RhZr2 (I4/mcm, tetragonal), gold dopant on a rhodium site, 1-in-8 replacement | DFT-PBEsol | density of states within about 0.4 eV of the Fermi level 1.227 states/eV per atom
MoNbS2Se2 (P-6m2, hexagonal) | LDA (VWN) (remark: doubtful) | density of states within about 0.4 eV of the Fermi level 0.422 states/eV per atom
NbW2ReS8 (Pmm2) | vdW-DF-C09 | density of states within about 0.4 eV of the Fermi level 0.338 states/eV per atom
S2SnTe2Ti (P3m1, trigonal), arsenic dopant on a sulfur site (next to 3 Sn), 1-in-8 replacement | r2SCAN+D3(BJ) (remark: doubtful) | density of states within about 0.4 eV of the Fermi level 0.340 states/eV per atom
In6N5P (P3m1), Sn substituting for In (site 6 of 6), 16.7% Sn | DFT-r2SCAN | density of states within about 0.4 eV of the Fermi level 0.141 states/eV per atom
Al3Cu2 (Immm, orthorhombic), neutral copper vacancy, 35-atom supercell | PBE+D4 | density of states within about 0.4 eV of the Fermi level 0.352 states/eV per atom
Cd2SbAuTe5 (P3m1), neutral Te-on-Sb antisite, 36-atom cell | PBE+D3(BJ) | density of states within about 0.4 eV of the Fermi level 0.437 states/eV per atom
orthorhombic CuSe2, neutral selenium antisite on the copper site, 24-atom supercell | DFT-PBE | density of states within about 0.4 eV of the Fermi level 0.415 states/eV per atom